cubic Sc2O3 in Ia-3, Mg on Sc's site next to Zr on Sc's site, in its lowest form at each charge
functional: r2SCAN meta-GGA
remark: the pair may not be bound; one charge would lose its carrier to a band; not checked against measurements
(0/2−) charge transition level above the VBM: 4.58 eV
pressure derivative of the (0/-2) level position above the valence-band maximum: 17 meV/GPa
pressure coefficient of the energy separation from the (0/-2) level up to the CBM: -8 meV/GPa